Simulation summary

According to PET-MAD-S 1.6 (machine-learned potential), Al2CS [R-3m] has a formation energy from the elements of -0.52 eV per atom.
According to HSE06, Cu3Al3SiSe8 [P-4] has a formation energy from the elements of -0.75 eV per atom.
At the HSE06 level, SrAg2GeS3Se [P2] shows a formation energy from the elements of -0.83 eV per atom.
According to mBEEF, MnAu5Ag2 [I4/mmm] (remark: doubtful: it includes the strain energy of another functional's geometry) has a formation energy from the elements of -0.18 eV per atom.
At the PBEsol level, Hf5TaVC3 [P3m1] shows a formation energy from the elements of -0.42 eV per atom.
At the PET-OMat-S (machine-learned potential) level, Ti4RuCo4Ni [P4/mmm] shows a formation energy from the elements of -0.38 eV per atom.
At the HSE06 level, Au2Zn2F7 [C2/m] (remark: doubtful: it includes the strain energy of another functional's geometry) shows a formation energy from the elements of -1.56 eV per atom.
At the LDA level, RuBi2 [Fm-3m] shows a formation energy from the elements of 0.22 eV per atom.